HSE06 gives TiCo2Pt [P4/mmm, tetragonal] (remark: doubtful) a density of states within about 0.2 eV of the Fermi level of 0.250 states/eV per atom, a spin polarisation near the Fermi level of -62.09 % and a largest spin moment on one atom of 1.688 μB.
vdW-DF-cx predicts that TiMoPt6 [P4/mmm, tetragonal] (remark: doubtful: it includes the strain energy of another functional's geometry) has an energy of formation of -0.5 eV per atom.
PET-OMat-S (machine-learned potential) gives BaTaN3 [Cmcm, orthorhombic] an energy of formation of -0.9 eV per atom.
HSE06 gives GaAl3Sb3As [Pm, monoclinic] a theoretical band gap of 0.9 eV.
r2SCAN gives Na2ThAs2 [P-3m1, trigonal] a density of 5.386 g/cm³, a mean distance to the nearest neighbour of 2.924 Å, a lattice constant a of 4.489 Å, a lattice constant c of 7.557 Å and a mean distance from the As site to its 7 nearest neighbours of 2.987 Å.
PBEsol gives Si7C [Pmm2, orthorhombic] (-1.6% uniaxial strain parallel to [100]) a volume of 17 Å³ per atom.
BLYP+D3 gives GaAlB3N5 [R3m] (at 20 GPa) a theoretical smallest direct gap of 3.692 eV.
PBEsol predicts that CaO2 [Cmcm, orthorhombic] (-3% isotropic strain within the (001) plane) has a lowest optical phonon at the zone centre (negative if imaginary) of -61.59 cm⁻¹.
PET-OMat-S (machine-learned potential) predicts that SrAl2S4 [I422, tetragonal] ((110) in-plane biaxial strain of +1.6%, no out-of-plane cell relaxation) (remark: without LO-TO splitting) has a top optical phonon of 486 cm⁻¹.
LDA gives ordered TaSe0.75S1.25 [P3m1, trigonal] (remark: doubtful: it includes the strain energy of another functional's geometry) an energy of formation of -1.1 eV per atom.
WC predicts that Sc2InSe [R-3m] has a density of states within about 0.2 eV of the Fermi level of 0.572 states/eV per atom and a mean Fermi velocity of 3.731 10⁵ m/s.
PET-MAD-S 1.6+D3(BJ) (machine-learned potential) gives TiSnPtS6 [P3m1, trigonal] (applied [1-100]–[11-20] shear of +5.4%) an energy relative to the unstrained cell of 9.510 meV/atom and a shear stress of 2.841 GPa.